Calculated properties

Q: What does DFT (PBEsol) give for NaRhS2 [R3m, no. 160]?
A: The elastic constant C13 is 43.45 GPa, the elastic constant C33 is 93.54 GPa, the elastic constant C44 is 15.61 GPa, the Poisson's ratio (Hill average) is 0.328, the longitudinal speed of sound in a polycrystal is 4.984 km/s and the transverse speed of sound in a polycrystal is 2.521 km/s.

Q: What does DFT (PBEsol) give for AuZn2Pd [P4/mmm, no. 123]?
A: The elastic constant C13 is 153.0 GPa, the elastic constant C33 is 154.4 GPa, the elastic constant C44 is 71.15 GPa and the Poisson's ratio (Hill average) is 0.428.

Q: What does DFT (r2SCAN) give for Al5PAs2Sb2 [I-4m2, no. 119] (lattice fixed to that of Ga5PAs2Sb2)?
A: The elastic constant C13 is 53.82 GPa, the elastic constant C33 is 108.0 GPa, the elastic constant C44 is 51.42 GPa, the Poisson's ratio (Hill average) is 0.264, the longitudinal speed of sound in a polycrystal is 5.780 km/s and the transverse speed of sound in a polycrystal is 3.271 km/s.

Q: What does DFT (LDA) give for SnVS2Se2 [P-3m1, no. 164]?
A: The elastic constant C13 is 19.26 GPa, the elastic constant C33 is 39.78 GPa, the elastic constant C44 is 15.66 GPa, the largest spin moment on one atom is 0.780 μB, the magnetocrystalline anisotropy per volume (positive for an easy axis) is -0.231 MJ/m³ and the orbital moment of the most magnetic element is -0.005 μB.

Task: estimate the DFT (PBEsol) result for GaSiO3 [P-31m, no. 162].
Answer: elastic constant C13 69.87 GPa, elastic constant C33 210.4 GPa, elastic constant C44 41.65 GPa, Poisson's ratio (Hill average) 0.286, longitudinal speed of sound in a polycrystal 7.685 km/s and transverse speed of sound in a polycrystal 4.205 km/s

Q: What does DFT (PBEsol) give for LiCoC2O6 [R-3, no. 148]?
A: The elastic constant C13 is 31.37 GPa, the elastic constant C33 is 114.2 GPa, the elastic constant C44 is 30.89 GPa, the Poisson's ratio (Hill average) is 0.228, the longitudinal speed of sound in a polycrystal is 6.802 km/s and the transverse speed of sound in a polycrystal is 4.037 km/s.

Q: What does DFT (r2SCAN) give for RaMgSbH [P3m1, no. 156]?
A: The elastic constant C13 is 18.26 GPa, the elastic constant C33 is 44.69 GPa, the elastic constant C44 is 26.84 GPa, the Poisson's ratio (Hill average) is 0.221, the longitudinal speed of sound in a polycrystal is 3.467 km/s and the transverse speed of sound in a polycrystal is 2.075 km/s.

Task: estimate the DFT (r2SCAN) result for AlSc4N5 [I4/m, no. 87].
Answer: elastic constant C13 121.0 GPa, elastic constant C33 400.0 GPa, elastic constant C44 184.8 GPa, Poisson's ratio (Hill average) 0.200, longitudinal speed of sound in a polycrystal 10.17 km/s and transverse speed of sound in a polycrystal 6.227 km/s

Q: What does DFT (PBEsol) give for Zr2HgAl [P4/mmm]?
A: The elastic constant C13 is 94.54 GPa, the elastic constant C33 is 160.3 GPa, the elastic constant C44 is 85.70 GPa, the Poisson's ratio (Hill average) is 0.316, the longitudinal speed of sound in a polycrystal is 4.511 km/s and the transverse speed of sound in a polycrystal is 2.340 km/s.

Task: estimate the DFT (PBEsol) result for LiAgGa2Se4 [I-4, no. 82].
Answer: elastic constant C13 40.82 GPa, elastic constant C33 60.39 GPa, elastic constant C44 24.81 GPa, Poisson's ratio (Hill average) 0.332, longitudinal speed of sound in a polycrystal 3.783 km/s and transverse speed of sound in a polycrystal 1.896 km/s

Q: What does hybrid DFT (HSE06) give for V2CrCu [P4/mmm, no. 123]?
A: The elastic constant C13 is 171.7 GPa, the elastic constant C33 is 313.2 GPa, the elastic constant C44 is 86.99 GPa, the Poisson's ratio (Hill average) is 0.344, the longitudinal speed of sound in a polycrystal is 6.561 km/s and the transverse speed of sound in a polycrystal is 3.200 km/s.

Q: What does DFT (r2SCAN) give for NbMoC2 [P-6m2, no. 187]?
A: The elastic constant C13 is 149.5 GPa, the elastic constant C33 is 798.0 GPa, the elastic constant C44 is 134.3 GPa, the Poisson's ratio (Hill average) is 0.279, the longitudinal speed of sound in a polycrystal is 8.143 km/s and the transverse speed of sound in a polycrystal is 4.510 km/s.